DFT results

When triclinic Ta2NbMn9 (P1, No. 1) is calculated with r²SCAN, the N(E_F) is 0.77 per eV per atom. We ran r²SCAN on Ba4AgGe3 (Pmm2) and found that its N(E_F) is 0.36 per eV per atom. When Mg8CoAg2 (Immm) is calculated with r²SCAN, the N(E_F) is 0.35 per eV per atom. When tetragonal Pd6SbTe2 (I4mm, No. 107) is calculated with r²SCAN, the N(E_F) is 0.45 per eV per atom. When cubic Zr6AuIn (Pm-3, No. 200) is calculated with r²SCAN, the N(E_F) is 0.89 per eV per atom. We ran r²SCAN on hexagonal Mn6Ga5 (P6_3/mmc, No. 194) and found that its N(E_F) is 0.48 per eV per atom. We ran r²SCAN on trigonal Ta6CN (P-31c, No. 163) and found that its N(E_F) is 0.79 per eV per atom. We ran r²SCAN on La3Cd2As6 (C2/m) and found that its N(E_F) is 0.10 per eV per atom. We ran r2SCAN+rVV10 on monoclinic La2IBr2 (C2/m, No. 12) and found that its N(E_F) is 0.42 per eV per atom. When Ho2ReB6 (Pbam) is calculated with r²SCAN, the N(E_F) is 0.19 per eV per atom. We ran r²SCAN on cubic Pd4InSe8 (F-43m, No. 216) and found that its N(E_F) is 0.69 per eV per atom. We ran r²SCAN on orthorhombic Sc5TiCo6 (Cmmm, No. 65) and found that its N(E_F) is 0.36 per eV per atom. When YB (P4/mmm) is calculated with r²SCAN, the N(E_F) is 0.35 per eV per atom. We ran r²SCAN on trigonal TaNb3V8 (P3m1, No. 156) and found that its N(E_F) is 0.85 per eV per atom. When tetragonal Mn2RhIr9 (P4/mmm, No. 123) is calculated with r²SCAN, the N(E_F) is 0.88 per eV per atom. We ran r²SCAN on monoclinic Hf6CO (C2/m, No. 12) and found that its N(E_F) is 0.52 per eV per atom.